Computed values

Al2LaSi2 (P-3m1, trigonal), neutral missing La atom, 45 atoms/cell by LDA → near-Fermi-level density of states (DOS, window half-width ≈ 0.4 eV) 0.297 states/eV per atom
Al16Ir7Ti6 (Fm-3m, cubic), substitutional Mn impurity at the Ir site (site 1 of 2), 1 of 7 replaced by HSE06 → near-Fermi-level density of states (DOS, window half-width ≈ 0.4 eV) 0.298 states/eV per atom, spin polarization P close to the Fermi level -27.70 %, total magnetic moment per cell 4.344 Bohr magnetons, maximum atom-resolved spin moment 3.795 Bohr magnetons
PtRhSi (F-43m, cubic), substitutional Al impurity at the Pt site, 1 of 8 replaced by LDA → near-Fermi-level density of states (DOS, window half-width ≈ 0.4 eV) 0.246 states/eV per atom
WSi2C3 (P3m1, trigonal) by r2SCAN → near-Fermi-level density of states (DOS, window half-width ≈ 0.4 eV) 0.277 states/eV per atom
GaRh6Mo (P4/mmm, tetragonal) by vdW-DF-cx → near-Fermi-level density of states (DOS, window half-width ≈ 0.4 eV) 0.749 states/eV per atom
CuO (P42/mmc, tetragonal) by HSE06 (remark: doubtful: a missing or small moment may come from starting with too little spin, or none) → near-Fermi-level density of states (DOS, window half-width ≈ 0.4 eV) 0.386 states/eV per atom
Al4Cu2Ag (I4mm, tetragonal), substitutional Zn impurity at the Cu site (next to 8 Al and 4 Cu), 1 of 10 replaced by LDA → near-Fermi-level density of states (DOS, window half-width ≈ 0.4 eV) 0.343 states/eV per atom
Sn2AgTeSe3 (R-3m, rhombohedral), neutral Sn on the Se site, 28 atoms/cell by r2SCAN → near-Fermi-level density of states (DOS, window half-width ≈ 0.4 eV) 0.305 states/eV per atom
Pt7Fe8Sb (C2/m, monoclinic), dopants far apart by PBEsol → near-Fermi-level density of states (DOS, window half-width ≈ 0.4 eV) 0.769 states/eV per atom, spin polarization P close to the Fermi level -44.04 %, total magnetic moment per cell 49.36 Bohr magnetons, maximum atom-resolved spin moment 2.895 Bohr magnetons, energy of the pair relative to the two isolated defects 0.129 eV
NbZr3Si4C8 (Pm, monoclinic), neutral missing Si atom (site 4 of 4), 32 atoms/cell by rev-vdW-DF2 (remark: doubtful: the average over energy may be far from the value at the Fermi level itself, and can even change the other way) → near-Fermi-level density of states (DOS, window half-width ≈ 0.4 eV) 0.223 states/eV per atom
PdIrSi (F-43m, cubic), neutral interstitial H, 48 atoms/cell by r2SCAN+D3(BJ) → near-Fermi-level density of states (DOS, window half-width ≈ 0.4 eV) 0.319 states/eV per atom
MoW2TaSe8 (P-6m2, hexagonal) by rVV10 → near-Fermi-level density of states (DOS, window half-width ≈ 0.4 eV) 0.235 states/eV per atom
Hf3BaN4 (P63/mmc, hexagonal), substitutional C impurity at the N site (3-fold site), 1 of 24 replaced by mBEEF → near-Fermi-level density of states (DOS, window half-width ≈ 0.4 eV) 0.252 states/eV per atom
Al5Mg7Sr (Cm, monoclinic), neutral Al on the Mg site (next to 4 Al, 9 Mg and 1 Sr), 26 atoms/cell by r2SCAN → near-Fermi-level density of states (DOS, window half-width ≈ 0.4 eV) 0.372 states/eV per atom
full-Heusler FeCo2Si, substitutional Zn impurity at the Fe site, 1 of 8 replaced by rev-vdW-DF2 → near-Fermi-level density of states (DOS, window half-width ≈ 0.4 eV) 1.037 states/eV per atom, spin polarization P close to the Fermi level -62.70 %, total magnetic moment per cell 38.34 Bohr magnetons, maximum atom-resolved spin moment 2.690 Bohr magnetons
HfNi2Si2 (I4/mmm) by PBEsol → near-Fermi-level density of states (DOS, window half-width ≈ 0.4 eV) 0.553 states/eV per atom
FeHfBa2O6 (Fm-3m, cubic), neutral Hf on the Ba site, 30 atoms/cell by r2SCAN → near-Fermi-level density of states (DOS, window half-width ≈ 0.4 eV) 0.073 states/eV per atom, spin polarization P close to the Fermi level 98.92 %, total magnetic moment per cell 14 Bohr magnetons, maximum atom-resolved spin moment 4.001 Bohr magnetons
Zr2SbP (P63/mmc) by r2SCAN-L → near-Fermi-level density of states (DOS, window half-width ≈ 0.4 eV) 0.322 states/eV per atom
Al2ScSi (P4/mmm, tetragonal), substitutional Sn impurity at the Al site, 1 of 16 replaced by HISS → near-Fermi-level density of states (DOS, window half-width ≈ 0.4 eV) 0.312 states/eV per atom
NiSiP2 (P3m1, trigonal), substitutional Sb impurity at the Si site, 1 of 9 replaced by HSE06 → near-Fermi-level density of states (DOS, window half-width ≈ 0.4 eV) 0.241 states/eV per atom
Ni2PdPtSi2 (P4mm, tetragonal), substitutional Al impurity at the Ni site, 1 of 8 replaced by PBEsol → near-Fermi-level density of states (DOS, window half-width ≈ 0.4 eV) 0.358 states/eV per atom
Ga6VTi5 (Immm, orthorhombic), neutral Ga on the Ti site (site 2 of 3), 36 atoms/cell by HSE06 → near-Fermi-level density of states (DOS, window half-width ≈ 0.4 eV) 0.420 states/eV per atom
Zn9Ti2La (R-3m, rhombohedral) by BEEF-vdW → near-Fermi-level density of states (DOS, window half-width ≈ 0.4 eV) 0.537 states/eV per atom, spin polarization P close to the Fermi level -12.58 %, maximum atom-resolved spin moment 0.926 Bohr magnetons
WNb3Se8, nanosheet by PBEsol → near-Fermi-level density of states (DOS, window half-width ≈ 0.4 eV) 0.557 states/eV per atom